Calculated properties

VASP (PBEsol) gives Na-doped SnSe (10^20.2 cm⁻³) grown at 700 °C with an anion share of 0.8 a log₁₀(p/cm⁻³) of 20.41, a decimal logarithm of the compensation charge density in cm⁻³ of 15.48 and a dopant supersaturation of -0.289 eV.